CuAu6In2 [P4_2/mnm, no. 136] / r²SCAN / reflectance at 450 nm: 65 % / reflectance at 550 nm: 74 % / reflectance at 633 nm: 78 % / reflectance at 650 nm: 78 %